When cubic rocksalt (B1) GaN with zinc and tin substituting 8.33% and 8.33% of the cations, respectively (fully relaxed, single Ga40Zn4Sn4N48 SQS) is calculated with r²SCAN+rVV10, the effective coordination number (ECN) of Ga is 5.9, the mean bond length at Ga sites is 2.113 angstrom, the effective coordination number (ECN) of Sn is 6.0, the mean bond length at Sn sites is 2.155 angstrom, the effective coordination number (ECN) of Zn is 5.9 and the mean bond length at Zn sites is 2.196 angstrom.

We ran r²SCAN+rVV10 on GaN, layered hexagonal, buckling suppressed by constraint, cation-site dopants Mg (4.17%) and Ge (4.17%) (fully relaxed, single Ga44Mg2Ge2N48 SQS) and found that its effective coordination number (ECN) of Ga is 3.5, its mean bond length at Ga sites is 1.940 angstrom, its effective coordination number (ECN) of Mg is 4.1, its mean bond length at Mg sites is 2.061 angstrom, its effective coordination number (ECN) of Ge is 4.1 and its mean bond length at Ge sites is 1.914 angstrom.